When skutterudite LaPt$_{4}$Ge$_{12}$(211) surface (Ge-terminated, with Ge and LaPt$_{2}$ beneath) is calculated with r²SCAN, the work function is 4.2 eV. We ran r²SCAN+rVV10 with HSE06 band edges on Ge on Hg's site in Hg2GeSiAs4 in I-4 (site 2a at 0 0 0, in the growth that favours it most) (remark: further charges may be stable) and found that its formation energy with Fermi level in mid gap is 0.40 eV. When the O vacancy (V$_\text{O}$) in wolframite-type zinc tungstate (Wyckoff position 4g (0.28, 0.39, 0.06)) is calculated with r²SCAN with HSE06 band edges (remark: further charges may be stable), the emission width at 300 K (hole capture at charge +1) is 0.68 eV. When N incorporated on the O sublattice (N$_\text{O}$) in Ca$_{11}$Al$_{14}$O$_{32}$ (calcium aluminum oxide) in C2 (4c site (0.15, 0.55, 0.44)) is calculated with r²SCAN with HSE06 band edges, the zero phonon line (hole capture at charge -1) is 2.46 eV, the relaxation energy (hole capture at charge -1) is 1.14 eV, the mean phonon energy (hole capture at charge -1) is 68 meV, the lower bound on the Huang Rhys factor (hole capture at charge -1) is 16.8, the classical barrier to nonradiative capture (hole capture at charge -1) is 0.38 eV and the emission peak if radiative (hole capture at charge -1) is 1.31 eV.